Ba3MgTa2O9 (P-3m1)
functional: G₀W₀@r²SCAN, before the exciton
calculated band gap by G0W0, before the exciton: 5.43 eV

Ca2Ge3O8 (C2/m)
functional: G₀W₀@r²SCAN, before the exciton
calculated band gap by G0W0, before the exciton: 5.86 eV

pyrochlore Y2Ti2O7
functional: G₀W₀@r²SCAN, before the exciton
calculated band gap by G0W0, before the exciton: 4.81 eV

ZrGe2O6 (P-31m)
functional: G₀W₀@r²SCAN, before the exciton
calculated band gap by G0W0, before the exciton: 5.88 eV